Calculated properties

| compound | symmetry | system | functional | result |
|---|---|---|---|---|
| XA-type Fe2CoSi(110) slab | - | Fe2CoSi-terminated, with Fe2CoSi beneath | r2SCAN | μ_loc (topmost Fe atoms) 2.81 μB; μ_loc (topmost Co atoms) 1.44 μB |
| TaFeAs(001) slab | Pnma | Fe-terminated, with As beneath | r2SCAN | μ_loc (topmost Fe atoms) 2.85 μB |
| C7H6CuMo2N4O7(102) slab | P-1 | terminated by O (out of OH), with O, O, H (out of OH) and MoC3OH3 beneath | r2SCAN+rVV10 | μ_loc (topmost Cu atoms) 0.64 μB |
| CaMn(BO3)2(10-14) slab | R-3 | O-terminated, with O and B beneath | r2SCAN+U | μ_loc (topmost Mn atoms) 2.65 μB |